Computed values

monoclinic ordered Ga<sub>0.25</sub>Al<sub>0.75</sub>N in Pm, H in an interstitial position
functional: hybrid DFT (HSE06)
(−/+) defect level above the top of the valence band: 3.04 eV
(−/+) defect level below the bottom of the conduction band: 1.89 eV

MgSnP2 in I-42d, Al on Sn's site
functional: r2SCAN with HSE06 band edges
(−/0) defect level above the top of the valence band: 0.05 eV
(−/0) defect level below the bottom of the conduction band: 2.04 eV

LaCF in C2/m, (100) surface, ending in C over C
functional: DFT (r2SCAN)
WF: 4.78 eV

orthorhombic barium sulfate (BaSO<sub>4</sub>) in Pnma, (100)-oriented surface, terminated by O (out of 3 O) over S, 2 O (out of 3 O), BaO, BaO and 3 O
functional: DFT (r2SCAN)
occupied surface-state level above the bulk VBM: 1.07 eV
lowest empty surface level below the bottom of the conduction band: 0.68 eV
half the trace of the surface stress tensor (tensile positive): 0.4 N/m

La2CuGaSe5 in Cmc21, self-trapped hole
functional: r2SCAN+rVV10
remark: no self-trapped carrier was found
trapping energy E<sub>trap</sub>: 0.00 eV

monoclinic GeO<sub>6</sub>Ta<sub>2</sub> in Cc, native Ge interstitial, defect formation energy minimized over growth conditions
functional: r2SCAN with HSE06 band edges
remark: further charges may be stable
formation energy (E<sub>F</sub> = E<sub>g</sub>/2): 1.49 eV

monoclinic CuFe<sub>4</sub>NiO<sub>8</sub> in C2/m, (100)-oriented surface, terminated by a half layer of Fe<sub>2</sub>O<sub>2</sub> over O, from the bulk band edges
functional: hybrid DFT (HSE06)
ionisation energy: 8.51 eV

AgAlSeS in Cc, (11-1) surface, ending in Ag over S, from the bulk band edges
functional: DFT (r2SCAN)
CBM depth below vacuum: 3.83 eV

BaGd2O4 in Fd-3m, (100) surface, ending in half a plane of Ba over 2 O, from the bulk band edges
functional: DFT (r2SCAN)
CBM depth below vacuum: 0.63 eV

trigonal yttrium fluoride (YF<sub>3</sub>) in P-3c1, (0001)-oriented surface, terminated by 3 F over F
functional: DFT (r2SCAN)
outward relaxation of surface F atoms relative to the slab center: -0.06 Å

tetragonal ordered Hf<sub>0.75</sub>Zr<sub>0.25</sub>O<sub>2</sub> in I-42m
functional: DFT (r2SCAN)
energy above hull (E<sub>hull</sub>): 43 meV atom⁻¹
atomization energy per atom: 7.70 eV per atom
D<sub>calc</sub>: 9.37 g cm⁻³
formation energy with SOC: -3.740 eV per atom

CuPt-ordered InAs<sub>0.5</sub>P<sub>0.5</sub> in R3m, native As interstitial
functional: r2SCAN+rVV10 with HSE06 band edges
remark: further charges may be stable
no. of unpaired electrons for defect charge +3: 0.00
no. of unpaired electrons for defect charge +1: 0.00
no. of unpaired electrons for defect charge 0: 1

AgIn<sub>x</sub>Sc<sub>1−x</sub>O<sub>2</sub> (x = 0.5) in R-3m, random-alloy phase
functional: hybrid DFT (HSE06)
calculated band gap including spin-orbit coupling: 2.59 eV
calculated min. direct E<sub>g</sub> (sampled k-points): 4.56 eV
calculated band gap bowing parameter: 0.19 eV

orthorhombic strontium trisulfide (SrS<sub>3</sub>) in Aea2, H in an interstitial position
functional: r2SCAN+rVV10 with HSE06 band edges
ZPL energy for electron capture by the 0 charge state: 1.73 eV
lattice reorganization energy λ (e⁻ capture, initial q = 0): 0.52 eV
mean phonon energy ħω for electron capture at q = 0: 31 meV
lower bound on the HR factor for electron capture at charge 0: 16.9
classical NMP barrier (e⁻ capture, initial charge state 0): 0.69 eV
emission peak energy for radiative electron capture in charge state 0: 1.20 eV

(001)-oriented KMnO4 surface in Pnma, outermost layer O, subsurface O and K, from the bulk band edges
functional: DFT (r2SCAN)
ionisation energy: 7.84 eV

CuPt-ordered GaAlAs2 in R3m, Mn on Ga's site
functional: r2SCAN with HSE06 band edges
remark: further charges may be stable
no. of unpaired electrons for defect charge 0: 4
no. of unpaired electrons for defect charge -1: 5

orthorhombic GeNbRh in Pnma, (210)-oriented surface, terminated by Ge over Nb
functional: DFT (r2SCAN)
WF: 4.59 eV

LaRuSi2 in P21/m, (001) surface, ending in Si over La
functional: DFT (r2SCAN)
WF: 4.24 eV

cubic ordered In<sub>0.25</sub>Al<sub>0.75</sub>Sb in P-43m, neutral Sb vacancy, Sb-rich limit
functional: r2SCAN+rVV10
defect formation energy (no ionic relaxation): 4.27 eV
ΔM<sub>tot</sub>: 1 Bohr magnetons

monoclinic CoNi<sub>3</sub>Si<sub>4</sub> in P2<sub>1</sub>/m, (100)-oriented surface, terminated by Si over CoNi
functional: DFT (r2SCAN)
WF: 4.93 eV

C10H18Cu2N4O10 in P-1, (01-1) surface, ending in H over H, half a plane of H and N
functional: r2SCAN+rVV10
magnetic moment within the atomic spheres of the uppermost Cu atoms: 0.64 Bohr magnetons

orthorhombic zinc hypophosphite (Zn(H<sub>2</sub>PO<sub>2</sub>)<sub>2</sub>) in Pmma
functional: r2SCAN+rVV10
exfoliation energy per unit area: 18.1 meV Å⁻²
energy cost per atom of exfoliating a layer: 28 meV atom⁻¹
single-layer ionisation potential: 6.45 eV
monolayer electron affinity: 1.06 eV
out-of-plane distance between a layer's outermost nuclei: 7.27 Å

BeSnAsP in I212121, neutral As vacancy, As-rich
functional: DFT (r2SCAN)
defect formation energy: 2.02 eV

CsTmS2 in R-3m, interstitial S, in the growth that favours it most
functional: r2SCAN+rVV10 with HSE06 band edges
remark: further charges may be stable
formation energy E<sub>f</sub> of the defect with charge +2 for a Fermi level at the top of the valence band: 0.67 eV
formation energy E<sub>f</sub> of the defect with charge +1 for a Fermi level at the top of the valence band: 1.11 eV
formation energy E<sub>f</sub> of the defect with charge 0 for a Fermi level at the top of the valence band: 1.54 eV
formation energy E<sub>f</sub> of the defect with charge -2 for a Fermi level at the top of the valence band: 7.35 eV

monoclinic RhSSn in P2<sub>1</sub>/c, (001)-oriented surface, terminated by Sn over RhS, from the bulk band edges
functional: DFT (r2SCAN)
ionisation energy: 4.72 eV

orthorhombic BO<sub>2</sub>TeY in Cmc2<sub>1</sub>, (110)-oriented surface, terminated by Te over Y, from the bulk band edges
functional: hybrid DFT (HSE06)
ionisation energy: 5.15 eV

rhombohedral In<sub>2</sub>NTi<sub>2</sub> in R-3m, (10-11)-oriented surface, terminated by a half layer of N over Ti
functional: DFT (r2SCAN)
surface energy γ: 1.31 J m-2

rhombohedral aluminum carbide, Al-on-C antisite defect, Wyck. 3a, frac. coords. 0 0 0
functional: hybrid DFT (HSE06)
remark: further charges may be stable
(+/3+) defect level above the top of the valence band: 0.57 eV
(+/3+) defect level below the bottom of the conduction band: 1.58 eV
(0/+) defect level above the top of the valence band: 0.74 eV
(0/+) defect level below the bottom of the conduction band: 1.42 eV
(−/0) defect level above the top of the valence band: 1.03 eV
(−/0) defect level below the bottom of the conduction band: 1.13 eV

Sr3Pd2Sb4 in C2/m, (100) surface, ending in half a plane of Sr over Sb
functional: r2SCAN+rVV10
half the trace of the surface stress tensor (tensile positive): 0.6 N/m

Sr2CoTaO6 in Fm-3m, (111) surface, ending in half a plane of Co over SrO3, from the bulk band edges
functional: r2SCAN+U
ionisation energy: 5.18 eV

B2 zirconium cobalt in Pm-3m, (111)-oriented surface, terminated by a half layer of Co over Zr
functional: DFT (r2SCAN)
half the trace of the surface stress tensor (tensile positive): 2.6 N/m

NaYRuH6 in F-43m, interstitial Ru
functional: hybrid DFT (HSE06)
remark: further charges may be stable
(+/2+) defect level above the top of the valence band: 2.58 eV
(+/2+) defect level below the bottom of the conduction band: 1.36 eV
(0/+) defect level above the top of the valence band: 2.99 eV
(0/+) defect level below the bottom of the conduction band: 0.96 eV